According to HSE06+D3, Sb₂AsS₂ (space group C2/m) (+4.5% biaxial strain in the (100) plane) has a lattice parameter along the a axis of 10.87 Å, a cell parameter along the b axis of 4.109 Å, a lattice parameter c of 13.03 Å, a density ρ of 4.942 g cm⁻³, an average nearest-neighbor distance ⟨dNN⟩ of 2.442 Å and a minimum distance from As to its nearest neighbors of 2.424 Å. Experimentally, unstrained Sb2AsS2 (pääkkönenite, C2/m) has a density of 5.21 g/cm³ (X-ray density).